DFT results

We ran HSEsol on rock-salt KBr (space group Fm-3m) and found that its highest Γ phonon frequency (with NAC) is 162 cm^-1 and its zone-centre longitudinal optic mode frequency is 162 cm^-1. As measured, it has a zone-centre LO phonon of 165 cm⁻¹ (infrared reflectivity oscillator fit).
We ran r²SCAN+rVV10 on spinel ZnFe2O4 (space group Fd-3m) (remark: with HSE06's ε∞) and found that its highest Γ phonon frequency (with NAC) is 663 cm^-1.
When LiV3O8 (space group P21/m) is calculated with HSE06, the highest Γ phonon frequency (with NAC) is 1117 cm^-1.
We ran PBE0 on stibnite Sb2S3 and found that its highest Γ phonon frequency (with NAC) is 367 cm^-1.
We ran LDA on B1 MnO and found that its highest Γ phonon frequency (with NAC) is 412 cm^-1 and its zone-centre longitudinal optic mode frequency is 412 cm^-1. As measured, MnO (Fm-3m) has a zone-centre LO phonon of 552 cm⁻¹ (infrared reflectivity oscillator fit).
When rock-salt YbS is calculated with SCAN (remark: the same as without the splitting, since it is a metal in SCAN), the highest Γ phonon frequency (with NAC) is 232 cm^-1. Measurements on it find a zone-centre LO phonon of 272 cm⁻¹ (300 K).
When tetragonal SrMoO4 is calculated with r²SCANh, the highest Γ phonon frequency (with NAC) is 935 cm^-1.
When K3SbS4 (space group Cmc21) is calculated with r²SCAN+rVV10, harmonic, the highest Γ phonon frequency (with NAC) is 388 cm^-1.
When scheelite-type BaMoO4 is calculated with PBE, the highest Γ phonon frequency (with NAC) is 880 cm^-1.
We ran LDA on CdCl2 (space group R-3m) and found that its highest Γ phonon frequency (with NAC) is 237 cm^-1.
When KV4O10 (space group Cmcm) is calculated with vdW-DF-cx (remark: the same as without the splitting, since it is a metal in vdW-DF-cx), the highest Γ phonon frequency (with NAC) is 1051 cm^-1.
We ran revTPSS on B1 NbC (remark: the same as without the splitting, since it is a metal in revTPSS) and found that its highest Γ phonon frequency (with NAC) is 547 cm^-1.
When 1T-ZrS2 is calculated with BLYP (remark: it relaxed far from the starting structure), the highest Γ phonon frequency (with NAC) is 318 cm^-1.
When orthorhombic Bi2S3 is calculated with PBEsol, the highest Γ phonon frequency (with NAC) is 289 cm^-1.
When zinc-blende GaP (space group F-43m) is calculated with r²SCAN, the highest Γ phonon frequency (with NAC) is 398 cm^-1 and the zone-centre longitudinal optic mode frequency is 398 cm^-1. In the lab, it shows a zone-centre LO phonon of 403 cm⁻¹ (zincblende, Raman).
We ran LDA on rock-salt KCl and found that its highest Γ phonon frequency (with NAC) is 222 cm^-1 and its zone-centre longitudinal optic mode frequency is 222 cm^-1. In the lab, it shows a zone-centre LO phonon of 214 cm⁻¹ (infrared reflectivity oscillator fit).